Computed values

Formula, Case, Theory, Remark, Result
reaction Ir(MeCp)(cod)* → Ir(MeCp)* + cod* on Ir(211) precovered with 7.7 NH per nm², "1.82 nm² cell, cod: 1,5-cyclooctadiene", r2SCAN+rVV10//rev-vdW-DF2, the same calculation in rev-vdW-DF2 missed its lab check on clean surfaces' barriers; DFT didn't follow the whole path, activation barrier from the adsorbed reactant 1.53 eV; energy of the transition state relative to the gas-phase reactant 0.26 eV
reaction Rh(acac)(CO)2* → Rh(acac)(CO)* + CO* on Rh(111) precovered with 3.8 CO per nm², "1.57 nm² cell, acac: acetylacetonate", RPBE//rev-vdW-DF2, -, "activation barrier from the adsorbed reactant 0.19 eV; energy of the transition state relative to the gas-phase reactant -0.37 eV; energy of the transition state less that on the clean surface, both relative to the gas 0.07 eV"
the reaction CH3CHNHCH3* → CH3CNHCH3* + H* on Co/Si-terminated CoSi2(110), -, r2SCAN+rVV10//rev-vdW-DF2, the same calculation in rev-vdW-DF2 missed its lab check, activation barrier from the adsorbed reactant 1.08 eV
*CH3CH(CH3)OH → *CH3CH(CH2)OH + *H on Mo(110) predosed with fluorine to 10.7 atoms nm⁻², 1.12 nm² cell, r2SCAN+rVV10//rev-vdW-DF2, "the same calculation in rev-vdW-DF2 missed its lab check on clean surfaces' barriers; the layer has a lower arrangement that the search missed; the layer rearranges into a higher form than its reference, and a lower one may exist", "activation barrier from the adsorbed reactant 1.21 eV; energy of the transition state less that on the clean surface, both relative to the gas 0.17 eV"
reaction Ru(PhEt)(chd)* → Ru(PhEt)* + chd* on Ru(0001) precovered with 3.8 NH per nm², "1.59 nm² cell, PhEt: ethylbenzene, chd: 1,3-cyclohexadiene", r2SCAN+rVV10//rev-vdW-DF2, "the same calculation in rev-vdW-DF2 missed its lab check on clean surfaces' barriers; the path may rise further; only an estimate, as no saddle converged", activation barrier from the adsorbed reactant 1.86 eV; energy of the transition state relative to the gas-phase reactant 0.13 eV
the reaction Hf(NH3)Cp2Cl2* → HfCp2Cl2* + NH3* on Hf/N-terminated HfN(100), -, rev-vdW-DF2, "this method missed its lab check; only an estimate, as no saddle converged", activation barrier from the adsorbed reactant 0.07 eV
Al(CH3)2I* → Al(CH3)2* + I* on Al/Cu-terminated η2-CuAl(001) (axes b < c < a), -, optB88-vdW//rev-vdW-DF2, the same calculation in rev-vdW-DF2 missed its lab check, activation barrier from the adsorbed reactant 0.39 eV; energy of the transition state relative to the gas-phase reactant -1.41 eV
reaction Al(N(CH3)2)3* → Al(N(CH3)2)2* + N(CH3)2* on Al/Ni-terminated NiAl(110) precovered with 2.4 Me-amd per nm², "1.64 nm² cell, Me-amd: N,N'-dimethylacetamidinate", optB88-vdW//rev-vdW-DF2, the same calculation in rev-vdW-DF2 missed its lab check on clean surfaces' barriers; the saddle has no imaginary mode on a rigid slab, "activation barrier from the adsorbed reactant 1.02 eV; energy of the transition state less that on the clean surface, both relative to the gas 1.45 eV"